Computed values

Crystal	Symmetry	Method	Perceptual lightness L*	Color coordinate a*	b* (CIELAB color)	Metric chroma C*ab
Ba3Pd9Sn2	Immm, orthorhombic	r2SCAN	76	1	2	3
Y2AuSi	Amm2, orthorhombic	r2SCAN	76	0.00	2	2
Mg2CuAu8	Immm, orthorhombic	r2SCAN	88	2	10	10
CuAs	P63/mmc	r2SCAN	91	0.00	1	1
Ag5ZnGa2	Pbam, orthorhombic	r2SCAN	93	0.00	12	12
Ca2Cu4ZnSi3	P-4m2, tetragonal	r2SCAN	79	5	5	7
ScRuAl	Pnma, orthorhombic	r2SCAN	80	0.00	-4	4
CaNi4SbP2	P4/mmm, tetragonal	r2SCAN	72	-1	7	7
Sr2Rh2Si	C2/c, monoclinic	r2SCAN	76	0.00	5	5
Sr2InSnN	P21/m, monoclinic	r2SCAN+rVV10	72	-2	-3	3
AlW4S8	F-43m, cubic	r2SCAN	67	-2	-2	3
CaAg2Sn2	C2/m	r2SCAN	72	-1	-4	4
La2Pt3AgAs4	P-4m2, tetragonal	r2SCAN	73	-2	-2	3
BaInSn3	Cmcm, orthorhombic	r2SCAN	82	1	-3	3
YGa2Ge	P4/mmm	r2SCAN	86	-1	-2	2
LuRu4B4	I41/acd	r2SCAN	79	-1	3	3
LaNiSn	Pnma, orthorhombic	r2SCAN	74	0.00	-2	2
BaAuIn	P-6m2, hexagonal	r2SCAN	80	-5	10	11
Ni2RhCu5	Pbam, orthorhombic	r2SCAN	83	1	2	3
V5CoIr4	P4/mmm, tetragonal	r2SCAN	81	0.00	-2	2
Ti8FeZn3	P4/mmm, tetragonal	r2SCAN	80	1	3	3
Ca2Au2Sb	Immm, orthorhombic	r2SCAN+rVV10	79	-6	0.00	6
YPd	Cmcm, orthorhombic	r2SCAN	77	-1	8	8
Ba3CaPt8	R3m, rhombohedral	r2SCAN	82	-7	14	16
Ca8Ir2Ga	C2/m, monoclinic	r2SCAN	77	1	5	5
ScNi2Ge2	P4/nmm, tetragonal	r2SCAN	74	3	-1	3
Sc3Pd2Zn7	R-3m, rhombohedral	r2SCAN	73	8	4	9
Ti4HgGaN2	P-6m2, hexagonal	r2SCAN	78	-2	3	4
TiRuRh6	P4/mmm	r2SCAN	89	0.00	1	1
Ca2CuIn3	Pmm2, orthorhombic	r2SCAN	80	3	6	7
Ca3Pd2Sn7	Cmmm, orthorhombic	r2SCAN	79	2	1	3
Sc4TaIr5	P4/mmm	r2SCAN	74	6	12	14